HISS gives the (100) surface of Y3GaSi3 (Imm2) (9.7 Å film) a calculated band gap of 0.00 eV.
r2SCAN+D3(BJ) predicts that GeTe (C2/m) has a calculated band gap of 0.00 eV. In the lab, GeTe (amorphous) shows an optical gap of 0.7 eV (amorphous).
PBEsol gives a (001) thin film of EuCrO3 (thickness ~8 Å, S replacing the outermost O atoms) a calculated band gap of 0.00 eV.
r²SCAN gives the (110) Ba5Zn4Ga surface (P4/mmm) (11.3 Å thick layer) a calculated band gap of 0.00 eV.
N12 predicts that NiCu2Al (R3m) has a calculated band gap of 0.00 eV.
HISS gives the (010) CdSnZnO3 surface (P2_1/m) (8.8 Å thick layer) a calculated band gap of 2.29 eV.
HSE06 predicts that AgCdHgAlTe4 (I-4) has a calculated band gap of 1.36 eV.
HSE06 gives the (100) surface of KScRu2O6 (Imm2) (5.6 Å film) a calculated band gap of 1.53 eV.
HSE06 predicts that the (10-11) Pd7Ag2 surface (P-31m) (10.6 Å thick layer) has a calculated band gap of 0.00 eV.
DD-r2SCANH predicts that BaCaAg2S2F2 (P4mm) has a calculated band gap of 2.82 eV.
LDA gives the (001) Zr5S2 surface (C2/c) (15.9 Å thick layer) a calculated band gap of 0.00 eV.
LDA predicts that BaCaLa (P4/nmm) has a calculated band gap of 0.00 eV.
LDA gives the (11-20) Ag6Al surface (R-3) (11.3 Å thick layer) a calculated band gap of 0.00 eV.
r²SCAN predicts that the (010) surface of MgRh3In2 (Cmmm) (13.4 Å film) has a calculated band gap of 0.00 eV.
HISS predicts that the (110) Ag2GeTe3 surface (Cmc2_1) (6.6 Å thick layer) has a calculated band gap of 1.78 eV. In experiments on bulk Ag2GeTe3 (phase not stated), the band gap is 0.25 eV (existence of the compound disputed).
LDA gives PoBiBr (P3m1) a calculated band gap of 0.64 eV.
HSE06+D3(BJ) gives ordered HfSe1.25Te0.75 (Pm) a calculated band gap of 0.34 eV.
HSE12 predicts that a (100) thin film of ZrCo2P2 (slab thickness of about 7 Å, indexed in the ordered cell, Co atoms nearest the surface replaced with Cu) has a calculated band gap of 0.00 eV.
HSE06 gives the (010) ordered ScPtGa1.5Al0.5 surface (Cm) (8.4 Å thick layer) a calculated band gap of 0.00 eV.
HSE06 predicts that the (100) surface of AgHg2BSe4 (I-4) (8.6 Å film) has a calculated band gap of 1.39 eV.
HSE06 predicts that SnGe5 (Cmc2_1) has a calculated band gap of 0.30 eV.
r²SCAN predicts that the (100) Ba2InTe4 surface (P2_1/m) (7.8 Å thick layer) has a calculated band gap of 0.00 eV.
PBEsol predicts that InGeTe2 (R-3m) has a calculated band gap of 0.00 eV.
HSE06 gives the (100) K2NaNbO4 surface (I-4) (5.7 Å thick layer) a calculated band gap of 4.99 eV.
r2SCAN+D3(BJ)-ATM predicts that the (010) Y4AlCl5 surface (C2/m) (5.6 Å thick layer) has a calculated band gap of 0.00 eV.
rVV10 gives a 2D sheet of ordered Sn0.5Ge0.5S0.5Se1.5 (P2_1/m) (2-layer stack) (remark: doubtful: the gap is so narrow that the bands may be crossed or inverted) a calculated band gap of 0.07 eV.
WC gives the (001) PdSbF6 surface (Fm-3m) (12.5 Å thick layer) a calculated band gap of 0.00 eV.
HSEsol gives La3LuCo2Sn5 (Cm) a calculated band gap of 0.00 eV.
HSE06 predicts that La2Rh2In (P4/mbm) has a calculated band gap of 0.00 eV.
HSE06 gives the (100) surface of MnFe3Co2 (Cmmm) (7.9 Å film) a calculated band gap of 0.00 eV.
HSE06 gives the (11-20) surface of PtAgCu5Al (R3m) (8.3 Å film) a calculated band gap of 0.00 eV.
B1WC predicts that Ga6N5P (R3) has a calculated band gap of 2.22 eV.